Simulation summary

Ta-Zn-Al compound TaZnAl (#129) / optB86b-vdW / computed band gap: 0.00 eV
aluminum indium gallium arsenide (Al2InGa2As5) (#8), under biaxial strain of -1.2% in the (010) plane / r²SCAN / computed smallest direct gap: 1.326 eV